Computed values

## tetragonal Hf2TiO6 (#136)
a search for hops corrected in HSE06 (with a learned potential, which alone relaxed some or all structures) results
migration barrier for O by vacancies in all three directions, by HSE06: 1.26 eV

## tetragonal Sr2MnSbO6 (#87)
HSE06 (on a learned potential's structures, which DFT didn't relax again where its forces were small, with any size correction from that potential's own relaxations, and in HSE06's lattice) results
remark: here with no correction for the supercell's size
migration barrier for O by vacancies in all three directions, by HSE06: 1.16 eV

## perovskite HoCrO3, ion: O, by: vacancy, directions: 3
a search for hops corrected in HSE06 (with a learned potential, which alone relaxed some or all structures) results
remark: here with no correction for the supercell's size
migration barrier for O by vacancies in all three directions, by HSE06: 1.16 eV

## cubic Mg3NiO4 (#221)
a search for hops corrected in HSE06 (with a learned potential, which alone relaxed some or all structures) results
remark: here with no correction for the supercell's size
migration barrier for O by vacancies in all three directions, by HSE06: 2.31 eV